rev-vdW-DF2 run on orthorhombic Na3HS (#63) finished: density = 1.75 g/cm³
DFT-r2SCAN run on tetragonal Th2Cu intermetallic (#140) finished: density = 11.48 g/cm³, energy above competing phases = 12 meV/atom, cohesive energy = 5.34 eV/atom, states at Fermi level = 1.10 per eV per atom
r2SCAN+D4 run on monoclinic NbSe2Cl2 (#12) finished: mean electron effective mass = 0.74 m_e
DFT-r2SCAN run on hexagonal Pd2PbSb (palladium lead antimonide) (#187) finished: formation energy = -0.37 eV/atom
r2SCAN with independent particles and HSE06's gap, at long wavelengths run on triclinic Ca2Hg3Zn2F10 (calcium mercury zinc fluoride) (#2) finished: long-wave birefringence by independent particles = 0.448, long-wave refractive index by independent particles = 1.88
HSE06, of the electrons alone, at long wavelengths run on half-Heusler LiCdP (F-43m) finished: birefringence = 0.000, refractive index = 2.970
the Bethe-Salpeter equation (on r2SCAN's bands) run on monoclinic P8O19 (#6), gap: G0W0 finished: binding energy of the lowest singlet exciton by the Bethe-Salpeter equation = 1.469 eV, height of the first bright exciton above the lowest singlet = 0.000 meV, separation of the lowest singlet from the first that isn't dark = 0.000 meV, total oscillator strength of the first bright exciton = 1.36 per nm³, best-polarised oscillator strength of the first bright exciton = 4.1 per nm³, height of the lowest singlet exciton above the lowest triplet = 2182.4 meV
r2SCAN+rVV10 run on SiB2O5 (R32) finished: lowest optical vibration at Γ = 44 cm⁻¹, highest vibration at Γ, with the longitudinal shift = 1558 cm⁻¹
DFT-r2SCAN run on monoclinic Na5LuW4O16 (sodium lutetium tungsten oxide) (#12) finished: static dielectric constant = 6.5
DFT-r2SCAN run on trigonal K2LuZn3Ge3 (potassium lutetium zinc germanide) (#156) finished: volume = 24.6 Å³/atom
DFT-HSE06 run on orthorhombic PIN (#38) finished: formation energy = -1.79 eV/atom
r2SCAN+rVV10 run on AgNbO3 (R3c) finished: net magnetic moment = 0.00 μB/atom
r2SCAN+rVV10 run on SrSbSeF (C2/m) finished: density = 5.33 g/cm³, energy above competing phases = 18 meV/atom, cohesive energy = 4.31 eV/atom, states at Fermi level = 0.01 per eV per atom
r2SCAN, of the electrons alone, at long wavelengths run on CrVO4-type indium orthophosphate (#63) finished: refractive index = 1.744, birefringence = 0.021; vs experiment: refractive index = 1.608 (orthorhombic, least principal value)
PBEsol with the coupling to phonons run on rhombohedral germanium triphosphide (#166) finished: Sommerfeld coefficient γ = 3.15 mJ/(mol K²)
DFT-PBEsol run on trigonal AgCdAl7 intermetallic (#164) finished: net magnetic moment = 0.00 μB/atom
r2SCAN+rVV10 run on orthorhombic BiSbSe2S (#62) finished: formation energy = -0.37 eV/atom
DFT-HSE06 run on CsPbBr3 (P4/mbm) finished: theoretical band gap = 2.38 eV
DFT-PBE run on hexagonal Th2Se (thorium selenide) (#194) finished: density = 9.77 g/cm³, energy above competing phases = 280 meV/atom, cohesive energy = 5.81 eV/atom, states at Fermi level = 1.47 per eV per atom
DFT-r2SCAN run on monoclinic ZnInGeN3 (#4) finished: static dielectric constant = 11.3
DFT-r2SCAN run on tetragonal TiPd8 intermetallic (#139) finished: formation energy = -0.36 eV/atom
r2SCAN+rVV10 run on orthorhombic hafnium(IV) sulfide (#62) finished: density = 6.03 g/cm³, energy above competing phases = 36 meV/atom, cohesive energy = 6.05 eV/atom; vs experiment: HfS2 (P-3m1): density = 6.03 g/cm³
r2SCAN+rVV10 run on colquiriite-type LiSrGaF6 finished: formation energy = -3.48 eV/atom
r2SCAN+rVV10 run on K4TeS2 (R-3m) finished: formation energy = -1.14 eV/atom
DFT-r2SCAN run on orthorhombic K2TeS2 (#44) finished: density = 3.03 g/cm³, energy above competing phases = 31 meV/atom, cohesive energy = 2.92 eV/atom
r2SCAN+rVV10 run on orthorhombic La3Sn2Ge3 (lanthanum tin germanide) (#63) finished: spin polarisation of the current, negative for the minority spin = 10 %, root-mean-square Fermi velocity = 5.10 10⁵ m/s, lowest plasma frequency of any direction = 0.97 eV, resistivity times mean free path = 26.7 10⁻¹⁶ Ω m², resistivity times mean free path, along the best axis = 14.5 10⁻¹⁶ Ω m², resistivity times mean free path, along the worst axis = 170.7 10⁻¹⁶ Ω m²
r2SCAN, of the electrons alone, at long wavelengths run on tetragonal KCO (#139) finished: refractive index = 1.620, birefringence = 0.227
r2SCAN+rVV10 run on cubic Ba3In2O5Cl2 (#199) finished: density = 4.79 g/cm³, energy above competing phases = 123 meV/atom, cohesive energy = 4.88 eV/atom
r2SCAN+rVV10 run on Li2LaI3 (R-3m) (remark: the magnetic order is undecided) finished: net magnetic moment = 0.03 μB/atom
DD-r2SCANH with spin-orbit coupling run on NaIrS2 (Fd-3m) finished: theoretical band gap = 2.32 eV
G0W0@r2SCAN (with r2SCAN's spin-orbit coupling added) run on Na2GeAs2 (Ibam) finished: theoretical least direct gap by G0W0 with spin-orbit coupling = 1.57 eV, theoretical excess of the least direct gap over the band gap by G0W0 with spin-orbit coupling = 0.27 eV
DFT-r2SCAN run on CsPbBiS3 (P3m1) finished: electronic permittivity = 8.06, lowest optical vibration at Γ = 32 cm⁻¹, highest vibration at Γ, with the longitudinal shift = 254 cm⁻¹, mean frequency of the polar vibrations = 52 cm⁻¹